Task: estimate the r2SCAN+U result for tetragonal Zr₃Ni₃₄O₄₀ [I4/mmm].
Answer: net magnetic moment μ 0.00 Bohr magnetons per atom

Q: What does HSE06+D3 give for monoclinic CdAg₂SiSeS₃ [Cm]?
A: The net magnetic moment μ is 0.00 Bohr magnetons per atom.

Task: estimate the DFT-r2SCAN result for Si-III.
Answer: net magnetic moment μ 0.00 Bohr magnetons per atom

Task: estimate the DFT-r2SCAN result for Sr3CoIrO6 [R-3c] (remark: the magnetic order is undecided).
Answer: net magnetic moment μ 0.36 Bohr magnetons per atom

Task: estimate the PBE0 result for orthorhombic Sr₂Na₃SbO₆ [Fddd].
Answer: net magnetic moment μ 0.00 Bohr magnetons per atom

Task: estimate the DFT-r2SCAN result for tetragonal Ni₂SrSb₂ [I4/mmm].
Answer: net magnetic moment μ 0.00 Bohr magnetons per atom

Task: estimate the DFT-r2SCAN result for ZrCoBe [Cmcm].
Answer: net magnetic moment μ 0.00 Bohr magnetons per atom

Q: What does r2SCAN+rVV10 give for orthorhombic Sc₃GeS₂ [Immm]?
A: The net magnetic moment μ is 0.00 Bohr magnetons per atom.